Simulation summary

SrCaU2O8 (P2/m) was studied in LDA (remark: doubtful: it includes the strain energy of another functional's geometry), where its energy of mixing from SrUO4 and CaUO4 in the R-3m structure equals 6.170 meV/atom.